YAg₆Al₄ (P6̄m2), Cd_Ag center (11-fold site), 1 in every 18 substituted by HSE06 -> density of states within about 0.4 eV of the Fermi level 0.260 states/eV per atom
Zr₂Ni₄GaSb (P3̄m1) by HSE06 -> density of states within about 0.4 eV of the Fermi level 0.384 states/eV per atom
PuRh3 (R-3m) by PBEsol+D3(BJ) (remark: doubtful: a missing or small moment may come from starting with too little spin, or none) -> density of states within about 0.4 eV of the Fermi level 3.356 states/eV per atom
Nb₄GaC₃ (P6₃/mmc), P_C center (site 1 of 2), dopant: P, 4.17% by GAM -> density of states within about 0.4 eV of the Fermi level 0.333 states/eV per atom